Computed values

TiGe₂(010)/Mo(111) interface by r²SCAN+rVV10 => work of separation 3.90 J/m², shortest distance across 2.45 Å, contact potential 0.63 eV
ZnSe(001) contacted by Sr by r²SCAN with HSE06 band edges (remark: this method failed a lab check: a barrier's change between two contacts on one III–V crystal; this method failed a lab check: a barrier's change between two nitrides or other such compounds on Si or Ge) => electron barrier 0.15 eV, hole barrier 2.14 eV
I4/mmm MoSi2(001) on Fm-3m PbS(100) by r²SCAN+rVV10 with HSE06 band edges (remark: this method failed a lab check: a barrier's change between two metals on one substrate) => hole barrier 0.26 eV
TmMg(100)/tetragonal ZrO₂(001) by r²SCAN+rVV10 with HSE06 band edges (remark: this method failed a lab check: a barrier's change between two metals on one substrate; 4f levels left out) => electron barrier 0.74 eV, hole barrier 4.95 eV
I41/amd ZrSiO4(110) on P63mc MoN(11-20) by r²SCAN+rVV10 (remark: this method missed its lab check) => static permittivity of the film's bulk crystal along the normal 12.5, electronic permittivity of the film's bulk crystal along the normal 3.83
RbO(001)/SrZnO₂(001) interface by r²SCAN+rVV10 => work of separation 0.39 J/m², shortest distance across 2.83 Å, interface dipole -1.72 eV
Al0.75Ga0.25N/Al0.875Ga0.125N on AlN(10−10) by HSE06 + SOC (remark: this method failed a lab check: barrier for holes) => hole barrier from the first layer into the second 0.120 eV
amorphous SiO2/largely crystalline HfO2 with an oxide layer of 50% Ga and 50% Ta by r²SCAN (remark: a learned potential made the glass) => threshold shift 0.022 V, added thickness 2.695 Å, energy per cation from its crystalline oxide 0.229 eV
β-Ga₂O₃(010) contacted by CuAl₂ by r²SCAN with HSE06 band edges (remark: this method failed its lab check) => electron barrier -0.05 eV, hole barrier 4.24 eV
Pb on AlGaN2(10-10) by r²SCAN => interface energy 1.74 J/m²
P63mc CdS(11-20) on C2221 Y3TaO7(110) by r²SCAN+rVV10 with HSE06 band edges => valence offset (film less substrate) 1.12 eV, conduction offset (film less substrate) -1.76 eV
crystalline Ir₃Hf/HfO₂, with 4.5 O/nm² at the interface by r²SCAN with HSE06 band edges (remark: a learned potential made the glass; doubtful) => hole barrier 3.144 eV
GaSb channel with a Mg₀.₅Nd₀.₅O₀.₉₁N₀.₂₃ dielectric by r²SCAN with hybrid band edges (remark: a learned potential made the glass; this method failed its lab check; 4f levels left out) => electron barrier 1.509 eV, hole barrier 1.439 eV
I4/mmm Dy2O2Te(101) on Imma Zn2SnO4(001) [spinel (100)] by r²SCAN+rVV10 => work of separation 1.77 J/m², shortest distance across 1.90 Å, interface dipole -1.35 eV
BiOCl(001)/bcc W(100) interface by r²SCAN+rVV10 (remark: this method missed its lab check) => static permittivity of the film's bulk crystal along the normal 11.8, electronic permittivity of the film's bulk crystal along the normal 4.77
I4/mcm Cr5B3(101) on P21/m HfSe3(001) by r²SCAN+rVV10 => shortest distance across 1.98 Å, interface dipole -0.18 eV
P-3m1 ZrSe2(0001) on R-3c AlF3(10-11) by r²SCAN+rVV10 => work of separation 0.14 J/m², shortest distance across 3.11 Å, interface dipole -0.23 eV
Ni on ZnO(0001) by r²SCAN with HSE06 band edges (remark: this method failed its lab check) => electron barrier 0.77 eV, hole barrier 1.73 eV [experiment: Ni on ZnO: Schottky barrier for electrons = 0.613 eV (MBE film on sapphire, I-V)]
LaAlO₃(101̄0) covered by Mo(110) by r²SCAN+rVV10 with HSE06 band edges => electron barrier 1.58 eV
FeP₂(001)/Zr₃GeO₈(101) interface by r²SCAN+rVV10 with HSE06 band edges => valence offset (film less substrate) 3.03 eV, conduction offset (film less substrate) -1.07 eV
interface of Si with Si₀.₃₇₅Ge₀.₅₉₃₇₅Sn₀.₀₃₁₂₅ on Si₀.₈₄₃₇₅Ge₀.₁₅₆₂₅(001) by HSE06 + SOC => electron barrier from the first layer into the second 0.302 eV, hole barrier from the first layer into the second -0.666 eV, theoretical first layer's gap 1.027 eV, theoretical second layer's gap 0.663 eV
crystalline Nb₃Al/ZrO₂, with 4.5 O/nm² at the interface by r²SCAN with HSE06 band edges (remark: a learned potential made the glass; doubtful) => hole barrier 4.005 eV
AlN(0001̄) contacted by V₃B₂ by r²SCAN with HSE06 band edges (remark: this method failed its lab check) => electron barrier 2.44 eV, hole barrier 3.17 eV
antimony replacing germanium or silicon at the interface of NiSi₀.₅Ge₀.₅(010) on Si₀.₅Ge₀.₅(001), areal density 1.62 × 10¹⁴ cm⁻² by r²SCAN (remark: an idealized interface; this method failed its lab check) => energy relative to the main interface site (in place of Si, in the interior of Si0.5Ge0.5) 0.89 eV, energy relative to the main interface site (in place of Ge, in the interior of Si0.5Ge0.5) 0.86 eV, energy relative to the main interface site (in place of Si, in the seventh atomic layer of Si0.5Ge0.5) 0.72 eV, energy relative to the main interface site (in place of Ge, in the third atomic layer of Si0.5Ge0.5) 0.30 eV, energy relative to the main interface site (in place of Ge, in the second atomic layer of Si0.5Ge0.5) 0.14 eV, energy relative to the main interface site (in place of Si, in the second atomic layer of Si0.5Ge0.5) 0.13 eV